Simulation summary

β-Si3N4 in P6_3/m, Cr dopant on a Si site (Cr_{Si}), charge 0, spin 1, about Cs symmetry, nucleus: N with 2 Si at 1.73 Å and 1 Cr at 1.79 Å, 1.79 Å from the atom with the most spin; DD-PBE0 on HSE06 geometries; isotropic ¹⁴N hfcc: -5.66 MHz; b(¹⁴N) in A∥ = a + 2b: 0.61 MHz; ¹⁴N nuclear quadrupole coupling constant: -1.15 MHz; Voronoi atomic spin population ρ: -0.032 electrons